amorphous SiO2 with 4.1 OH per nm², reaction [C4H7O2]* + Ru(tmm)(CO)3 → [C4H7O2]Ru(tmm)(CO)2* + CO (Ru(tmm)(CO)3 = tricarbonyl(trimethylenemethane)ruthenium) at a full inhibitor layer of butanoic acid (bound by nPrCOOH + OH* → C4H7O2* + H2O; 3.4 per nm²), 1.45 nm² cell
functional: HSE06-D3(BJ)//r2SCAN+rVV10
remark: not checked against measurements; one patch of a glass that a learned potential made; the slab has a lower form
reaction energy with the products still adsorbed, referenced to the separated reactants: 0.85 eV
ΔE_rxn (separated reactants → separated products): 1.06 eV

Mo(110) with 3.6 Cl per nm² on its terrace, etch step *MoCl2 + *Cl → MoCl3(g) (the Mo is an adatom, and takes Cl from the terrace), 1.12 nm² cell
functional: r2SCAN+rVV10
remark: not checked against measurements; other bonds change too; the open-shell product is less sure
net reaction energy after product desorption: 6.09 eV
energy change on desorption of the gaseous product: 5.00 eV
E_des of the product from its lowest-energy adsorbed state found: 5.17 eV

hydrogen abstraction from NH3* by acac*, yielding NH2* and Hacac*, on Ru(10-15), Hacac: acetylacetone (enol), acac: acetylacetonate
functional: r2SCAN+rVV10//rev-vdW-DF2
remark: not checked against measurements
reaction energy with each species adsorbed separately: 0.02 eV

pristine Ir(111) surface, reaction SiMe3* → SiMe2* + Me* (further dissociation; following SiMe3(NMe2) → SiMe3* + NMe2*; the grafted Si is bonded to one Ir of the surface), 1.02 nm² supercell
functional: RPBE//r2SCAN+rVV10
remark: not checked against measurements
E_rxn: 0.25 eV
energy of reaction to the product, lowest-energy site found: -0.23 eV

CH2CHC(O)CHCHC* + O* → CH2CHC(O)CHCC* + OH* on Rh(211)
functional: RPBE//rev-vdW-DF2
remark: not checked against measurements
reaction energy with each species adsorbed separately: 0.02 eV

reaction Al(C2H5)2(EtCp)* → Al(C2H5)(EtCp)* + C2H5* on Al/Ni-terminated NiAl(110)
functional: r2SCAN+rVV10//rev-vdW-DF2
remark: this method puts whole depositions too far uphill; a bond is so stretched that an adsorbate may be little more than its pieces
reaction energy with each species adsorbed separately: 0.25 eV

the reaction SiBr2(CH3)2* → SiBr(CH3)2* + Br* on W(110)
functional: rev-vdW-DF2
remark: not checked against measurements
reaction energy with each species adsorbed separately: 0.09 eV

CH2N(CH2)NH2* → CH2NCH2* + NH2* on Cu(111)
functional: optB88-vdW//rev-vdW-DF2
remark: not checked against measurements
reaction energy with each species adsorbed separately: -0.80 eV